At the RPBE on r²SCAN geometries level, vacancy-mediated gallium diffusion in RhAl (rhodium aluminide) (space group Pm$\bar{3}$m) (replacing aluminum, with an aluminum-site vacancy as its partner) (remark: not checked against measurements) shows an E$_{b}$(solute–vacancy), with E$_{b}$ > 0 for attraction of 0.11 eV.